Calculated properties

With r2SCAN, we obtain for ZnGe(SO4)3 [R3c, #161] a S 3p orbital occupancy per atom of 1.2, a mean energy of the filled sulfur 3p states measured from the valence band edge of -6.35 eV, an O 2p orbital occupancy per atom of 4.9 and a mean energy of the filled oxygen 2p states measured from the valence band edge of -3.09 eV.

Calculations on Mn3Ga2Cr12Se24 [I-4m2, #119] with r²SCAN shifted to the HSE06 gap yield an ordinary index no at 589 nm (E ⊥ c) of 3.79 and an index of refraction for c-polarized light (589 nm) of 3.80.

Calculations on Ca8Sb5P [I-4, #82] with r²SCAN+rVV10 yield a resistivity–mean free path product along the worst axis of 44.3 ×10⁻¹⁶ Ω m².

With r2SCAN, we obtain for Ca2Au7In [P-4m2, #115] an ε2 at 3 eV excluding the intraband (Drude) term of 7.0 and an ε2 at 5 eV excluding the intraband (Drude) term of 5.4.

When Lu5Ir4Si10 (P4/mbm) is measured, the band gap is 0 eV (tP38 (Co4Sc5Si10 type), a metal, no gap). Calculations on Lu5Ir4Si10 [P4/mbm, #127] with r2SCAN yield a calculated band gap including spin-orbit coupling of 0.00 eV.

Calculations on YTh3O8 [C2/m, #12] with r²SCAN shifted to the HSE06 gap yield a calculated excess of the optical onset over the energy gap of 0.17 eV, a direct optical absorption onset E_onset at 10 μm⁻¹ of 2.20 eV and a maximum theoretical PV efficiency for a 0.5-micrometer-thick absorber (direct absorption only) of 19.4 %.

With r2SCAN, we obtain for Sr8CuZn2 [P-1, #2] a magnetization of 0.007 T and a spin polarization at the Fermi level of -2 %.

Calculations on AuSn [Fm-3m, #225] with r2SCAN yield an elastic constant C11 of 155 GPa, an elastic constant C12 of 45.8 GPa and an elastic constant C44 of 0.7 GPa.

With r²SCAN with spin–orbit coupling, we obtain for RbNa3Be4Cl12 [R32, #155] a spin splitting of the valence band of 0.00 meV and a spin-splitting energy ΔE (CB) of 0.00 meV.

Calculations on Eu2TeI2 [R-3m] with r²SCAN+rVV10 yield an average Bader charge of Eu of 1.43 e, an average Bader charge of Te of -1.41 e and an average Bader charge of I of -0.73 e.

Calculations on PtIn6Ge2O9 [Fm-3m, #225] with r2SCAN yield an energy separation between the two highest valence bands of 0.00 eV.

With r2SCAN, we obtain for HfV2 [I4122, #98] a L* (CIELAB colour) of 81, an a* (CIELAB colour) of -1, a CIE b* of 1 and a C* (CIELAB color) of 1.

Calculations on C10H10Fe2O6Se2Sn [P-1, #2] with r²SCAN+rVV10 yield a shortest H–C distance of 1.09 Å, a shortest C–O distance of 1.15 Å, a shortest Fe–C distance of 1.76 Å, a shortest C–Se distance of 1.96 Å and a shortest Sn–C distance of 2.14 Å.

With r²SCAN+U, we obtain for Sr3LaFe2O8 [Amm2, #38] a B/G of 1.81, a longitudinal sound velocity of 6.43 km s⁻¹, a speed of sound (transverse waves) of 3.62 km s⁻¹, an average elastic wave velocity vm of 4.03 km s⁻¹, a characteristic Debye temperature Θ of 505 K and a minimal lattice thermal conductivity (k_min) of 1.3 W/mK.

Calculations on Ca8P5Se [I-4, #82] with r2SCAN yield an unscreened free-carrier plasma energy ħω_p of 1.64 eV, a lowest plasmon energy of 14.82 eV, a solar-weighted absorptance of an optically thick sample of 75 %, a VLT (10 nm film) of 82 %, a bandwidth of hyperbolic dispersion of 0.00 eV and an average interband contribution to Im(ε) in the 800–2500 nm range of 4.0.

Calculations on La2Mg15Al2 [R-3m] with r2SCAN yield a calculated E_gap of 0.00 eV.

Calculations on Co2TaTe3 [P21/m, #11] with r²SCAN+rVV10 yield a N(EF) including spin-orbit coupling of 0.26 per eV per atom.

With r²SCAN+U, we obtain for Cu3O2(SeO4) [Cmcm, #63] a Cu 3d orbital occupancy per atom of 9.2, a mean energy of the filled copper 3d states measured from the valence band edge of -3.63 eV, a Se 4p orbital occupancy per atom of 1.4, a mean energy of the filled selenium 4p states measured from the valence band edge of -6.78 eV, an O 2p orbital occupancy per atom of 5.0 and a mean energy of the filled oxygen 2p states measured from the valence band edge of -3.64 eV.

Calculations on NaMo2O2(PO4)(P2O7) [P21/c] with r²SCAN+U yield an average Bader charge of Na of 0.91 e, an average Bader charge of Mo of 2.72 e, an average Bader charge of P of 3.90 e and an average Bader charge of O of -1.39 e.

With r²SCAN+rVV10, we obtain for antimony-121 Mössbauer spectra of Sr3RhSb3 [C2/m, #12] a mean isomer shift δ with respect to InSb of 0.83 mm/s.

Calculations on In5Sn4Bi2 [C2/m, #12] with r2SCAN yield a ⟨V_Bader⟩(In) of 26.4 Å^3, a ⟨V_Bader⟩(Sn) of 28.2 Å^3 and a ⟨V_Bader⟩(Bi) of 33.9 Å^3.

With r2SCAN, we obtain for YbIrSn [P-62m] a ⟨V_Bader⟩(Yb) of 15.2 Å^3, a ⟨V_Bader⟩(Ir) of 26.3 Å^3 and a ⟨V_Bader⟩(Sn) of 20.9 Å^3.

Calculations on KBaLaF6 [P-6, #174] with r2SCAN yield a me* along c of 31 m₀.

With r2SCAN, we obtain for AgBi2O4 [P4/ncc, #130] a shortest Ag–O distance of 2.13 Å and a shortest Bi–O distance of 2.13 Å.